Calculations on an antiparallel bilayer of boron phosphide in Ab Ac stacking (stacking listed bottom to top, anions in uppercase) with DFT-LDA (remark: not checked against measurements) yield an energy relative to Ab Ba stacking of -16.22 meV per unit cell and a distance from the top atomic plane of the lower layer to the bottom atomic plane of the upper layer of 3.786 Å.